First-principles data

With DFT-PBEsol, we obtain for the potassium rubidium aluminum oxide KRbAl2O4 [I-4, No. 82] a reciprocal of the direction-averaged inverse hole effective mass of 1.941 m0, a polycrystalline shear modulus in the Voigt-Reuss-Hill approximation of 30.22 GPa, a modulus of elasticity (Hill average) of 79.55 GPa, a highest Γ-point phonon frequency of the simulation cell of 845.0 cm⁻¹, a RbAlO2–KAlO2 mixing energy (I-42d endmembers as reference) of 4.811 meV atom⁻¹ and a polycrystalline Poisson's ratio ν (Hill average) of 0.316. Calculations on MgCdAg2Sc2Te6 [P1, No. 1] with MS0 (remark: doubtful) yield a reciprocal of the direction-averaged inverse hole effective mass of 0.826 m0. With rVV10, we obtain for W2Mo2Te5SSe2 [Pm, No. 6] (remark: doubtful: it relaxed to a cell whose proportions differ from the given one's by over 8%) a reciprocal of the direction-averaged inverse hole effective mass of 1.350 m0, a polycrystalline shear modulus in the Voigt-Reuss-Hill approximation of 27.66 GPa, a modulus of elasticity (Hill average) of 68.48 GPa, a highest Γ-point phonon frequency of the simulation cell of 343.9 cm⁻¹, a WMoS3Se–WMoTe3Se mixing energy (R3m endmembers as reference) of 4.136 meV atom⁻¹ and a polycrystalline Poisson's ratio ν (Hill average) of 0.238. With mBJ, we obtain for Ga2AlBN4 [P-42m, No. 111] a reciprocal of the direction-averaged inverse hole effective mass of 0.714 m0. With DFT-r2SCAN, we obtain for B5P2As2Sb [R3m] a reciprocal of the direction-averaged inverse hole effective mass of 0.301 m0. With DFT-PBEsol, we obtain for the rubidium magnesium cesium fluoride RbMgCsF4 [I4mm, No. 107] a reciprocal of the direction-averaged inverse hole effective mass of 2.076 m0, a polycrystalline shear modulus in the Voigt-Reuss-Hill approximation of 17.92 GPa, a modulus of elasticity (Hill average) of 46.21 GPa, a single-crystal elastic constant C11 of 75.87 GPa and a single-crystal elastic constant C12 of 29.79 GPa. Calculations on Sr2ZnO3 [Pnma] with DFT-PBEsol yield a reciprocal of the direction-averaged inverse hole effective mass of 1.109 m0, a polycrystalline shear modulus in the Voigt-Reuss-Hill approximation of 52.11 GPa, a modulus of elasticity (Hill average) of 132.3 GPa, a polycrystalline Poisson's ratio ν (Hill average) of 0.270 and a speed of sound (longitudinal, polycrystalline) of 5.439 km s⁻¹. Calculations on the potassium silver tin selenide KAg3SnSe4 [P-43m, No. 215] with DFT-PBEsol yield a reciprocal of the direction-averaged inverse hole effective mass of 0.707 m0, a single-crystal elastic constant C11 of 29.57 GPa, a single-crystal elastic constant C12 of 22.95 GPa and a single-crystal elastic constant C44 of -3.37 GPa. With DFT-r2SCAN, we obtain for the scandium indium yttrium nitride Sc3In3YN7 [R3m, No. 160] a reciprocal of the direction-averaged inverse hole effective mass of 0.458 m0. Calculations on the calcium cadmium zinc telluride Ca2Cd2ZnTe5 [R3m, No. 160] with DFT-r2SCAN yield a reciprocal of the direction-averaged inverse hole effective mass of 0.434 m0. With DFT-r2SCAN, we obtain for Ba3MgO4 [R-3c] (remark: doubtful) a reciprocal of the direction-averaged inverse hole effective mass of 1.248 m0. With HLE16, we obtain for the potassium barium gallium oxide KBaGaO3 [C2/m, No. 12] (remark: doubtful) a reciprocal of the direction-averaged inverse hole effective mass of 3.330 m0. With DFT-r2SCAN, we obtain for the zinc tantalum vanadium oxide Zn6Ta3VO16 [Cm, No. 8] (remark: doubtful) a reciprocal of the direction-averaged inverse hole effective mass of 2.212 m0. Calculations on Al3AsSb2 [P3m1, No. 156] with MS-PBEl yield a reciprocal of the direction-averaged inverse hole effective mass of 0.222 m0. With r2SCAN+D3(BJ)-ATM, we obtain for BaAu2SiS3Se [P1, No. 1] a reciprocal of the direction-averaged inverse hole effective mass of 0.507 m0. With r2SCAN+SOC, we obtain for Cs2GeP2 [Ibam, No. 72] a reciprocal of the direction-averaged inverse hole effective mass of 0.961 m0. With r2SCAN+rVV10, we obtain for K2CuF2Br2 [C2/m] (remark: doubtful) a reciprocal of the direction-averaged inverse hole effective mass of 1.474 m0. Calculations on Cs2Na2HfTe4 [C222] with DFT-r2SCAN yield a reciprocal of the direction-averaged inverse hole effective mass of 0.989 m0. With DFT-r2SCAN, we obtain for Ra2SrSeS2 [C2/c, No. 15] (remark: doubtful) a reciprocal of the direction-averaged inverse hole effective mass of 0.747 m0. Calculations on lithium niobate-type MgTiO3 with SCAN yield a reciprocal of the direction-averaged inverse hole effective mass of 1.907 m0. With WC, we obtain for the yttrium scandium gallium nitride Y2ScGaN4 [Pmmm, No. 47] a reciprocal of the direction-averaged inverse hole effective mass of 0.317 m0. Calculations on CdGeTeO6 [P312, No. 149] with DFT-PBEsol (remark: doubtful) yield a reciprocal of the direction-averaged inverse hole effective mass of 1.205 m0. Calculations on the strontium calcium titanium nitride SrCaTi2N4 [P4mm, No. 99] with r2SCAN+D3(BJ)-ATM yield a reciprocal of the direction-averaged inverse hole effective mass of 0.441 m0. Calculations on Au2In2S3Se [C2, No. 5] with rev-vdW-DF2 (remark: doubtful) yield a reciprocal of the direction-averaged inverse hole effective mass of 1.435 m0. With DFT-r2SCAN, we obtain for the gallium aluminum phosphide Ga4AlP5 [R3m, No. 160] a reciprocal of the direction-averaged inverse hole effective mass of 0.251 m0. With LDA+U, we obtain for Cd2Al2Se3Te2 [P-3m1, No. 164] (remark: doubtful) a reciprocal of the direction-averaged inverse hole effective mass of 0.590 m0. Calculations on SrGeSb2O8 [C2/m, No. 12] with DFT-HSE06 (remark: doubtful) yield a reciprocal of the direction-averaged inverse hole effective mass of 2.222 m0. Calculations on Fr2K2Br3Cl [Pm] with DFT-HSE06 (remark: doubtful) yield a reciprocal of the direction-averaged inverse hole effective mass of 1.924 m0. With DFT-PBEsol, we obtain for the rubidium zinc iodide RbZnI3 [Cmc21, No. 36] (remark: doubtful) a reciprocal of the direction-averaged inverse hole effective mass of 1.439 m0. With TPSS, we obtain for NaIrS2 [P63/mmc] a reciprocal of the direction-averaged inverse hole effective mass of 1.076 m0. With EV93, we obtain for In2Ga3AsP4 [Imm2, No. 44] a reciprocal of the direction-averaged inverse hole effective mass of 0.224 m0. With SCAN, we obtain for Si3GeS4Se4 [Imm2] (remark: doubtful) a reciprocal of the direction-averaged inverse hole effective mass of 1.112 m0.